DFT results

ceria (CeO2) (space group Fm-3m), F on O's site by HSE -> distance from the F atom to its nearest neighbour, Ce (charge +1) 2.47 Å, displacement of the F atom from the lattice site (charge +1) 0.00 Å, distance from the F atom to its nearest neighbour, Ce (charge 0) 2.46 Å, displacement of the F atom from the lattice site (charge 0) 0.03 Å